Computed values

Q: What does PET-MAD-S 1.6 (machine-learned potential) give for PbSiGe6 [I-4] (-0.75% isotropic strain within the (110) plane)?
A: The energy relative to the unstrained cell is 1.020 meV/atom and the mean in-plane stress, positive in tension is -0.895 GPa.

Q: What does r²SCAN give for HgMg2S2Te [P3m1] (uniaxial [0001] strain of +0.5%)?
A: The computed band gap is 0.00 eV.